Simulation summary

According to r2SCAN+rVV10, the (210) surface of Ag2Bi4WO10 (Pc) has a surface energy of 0.8 J/m².
According to r2SCAN, the (101) surface of Cu$_{4}$AlS$_{5}$ (I$\bar{4}$) has a surface energy of 0.6 J/m².
According to r2SCAN+rVV10, the (101) surface of ZrSnS (P4/nmm) has a surface energy of 0.6 J/m².
According to r2SCAN, the (023) surface of Ti$_{3}$AlN (Cmcm) has a surface energy of 2.2 J/m².
According to r2SCAN, the (01$\bar{1}$2) surface of La$_{15}$Al$_{15}$HfSnO$_{48}$ (R3) (remark: may be polar) has a surface energy of 1.5 J/m².
At the r2SCAN+rVV10 level, the (10-2) surface of HgZn3Sb8 (P21) shows a surface energy of 0.5 J/m².
At the r2SCAN+rVV10 level, the (0001) surface of La$_{3}$Ag (R$\bar{3}$c) shows a surface energy of 0.9 J/m².
According to r2SCAN+rVV10, the (0001) surface of Be$_{2}$(NH$_{3}$)B$_{4}$N$_{4}$F$_{4}$ (P3) has a surface energy of 0.2 J/m².
At the r2SCAN level, the (331) surface of TiSiO$_{4}$ (Cmmm) shows a surface energy of 1.1 J/m².
At the r2SCAN level, the (110) surface of MgNb$_{2}$O$_{4}$ (Pnnm) shows a surface energy of 1.8 J/m².
At the r2SCAN level, the (103) surface of ZnGaAlGeN4 (I-4) shows a surface energy of 2.5 J/m².
At the r2SCAN level, the (101) surface of Cu12ZnAl2GeS16 (I-42m) shows a surface energy of 0.6 J/m².